Calculated properties

Compound, Symmetry, Case, Method, Remark, Result, lab value
W4TaN5, I4/m, at 3 GPa, GGA-PBEsol, -, cell volume per atom 10 Å³/atom, -
ordered In0.5Ga0.5Se, #23, -0.75% biaxial strain in the (001) plane, r²SCAN, -, cell volume per atom 26 Å³/atom, -
ordered Cd0.5Zn0.5As2, #22, -, vdW-DF-cx, -, m_e* 0.07 m_0, -
Hf1 Pt1 S2 Se2, #6, -, PBE+D3(BJ), doubtful, ε(0) 22, -
Ca1 Ge1 Hg1 Se3, #174, -, GGA-PBE, -, cell volume per atom 33 Å³/atom, -
Co1 Ge4 Ni2 Ru1, #6, -, MACE-MPA-0 (machine-learned potential), -, G_VRH 58.99 GPa; aggregate Young's modulus Y (VRH) 154.8 GPa; ν_H 0.312; polycrystalline longitudinal sound velocity 5.069 km s⁻¹; transverse sound velocity v_t of the polycrystalline aggregate 2.651 km s⁻¹; Debye temperature derived from elastic moduli 366.0 K, -
Co2 Fe1 S4, #12, -, PET-OMat-S (machine-learned potential), -, G_VRH 56.78 GPa; aggregate Young's modulus Y (VRH) 138.5 GPa; ν_H 0.219; polycrystalline longitudinal sound velocity 5.490 km s⁻¹; transverse sound velocity v_t of the polycrystalline aggregate 3.292 km s⁻¹; Debye temperature derived from elastic moduli 453.4 K, -
ThIr5, P6/mmm, -, r2SCAN+SOC, -, calculated energy band gap 0.0 eV, "band gap = 0 eV (D2_d, a metal, no gap)"
Al3 Cu1 Li2 O6, #12, -, GGA-PBEsol, doubtful: it includes the strain energy of another functional's geometry, E_form -2.4 eV atom⁻¹, -
ordered Ta0.5Nb0.5C, #8, -4.5% uniaxial strain along [100], GGA-PBE, -, density of states N(E) averaged over approximately E_F ± 0.4 eV 0.332 states/eV per atom; strain-induced change in total energy 33.94 meV per atom; uniaxial stress σ (positive in tension) -21.27 GPa, -
Mo1 Te4 V1, #187, -, rev-vdW-DF2, -, magnetization M 0.1 μB/atom, -
O8 Si3 Ti1, #12, on the lattice of GeSi3O8, vdW-DF-C09, -, calculated energy band gap 1.7 eV, -